Simulation summary

CuB₂S₄O₁₆ (P1̄) was studied in HSE06, where its maximum absolute local magnetic moment on Cu (atomic-sphere integration) equals 0.81 μB. Within HSE06, MnTl₂F₈ (P1̄) is found to have a maximum absolute local magnetic moment on Mn (atomic-sphere integration) of 4.11 μB.